Simulation summary

RbLaSi$_2$O$_6$ [#123] was studied in PBEsol, where its E$_{form}$ equals -2.67 eV atom⁻¹.
Within PBEsol, half-Heusler LuNiBi is found to have an E$_{form}$ of -0.67 eV atom⁻¹.
TiSnZrSe$_6$ [#8] was studied in PBE+D3(BJ), where its E$_{form}$ equals -0.90 eV atom⁻¹.
TiMoN$_2$ [#9] was studied in MACE-MPA-0 (machine-learned potential), where its E$_{form}$ equals -0.94 eV atom⁻¹.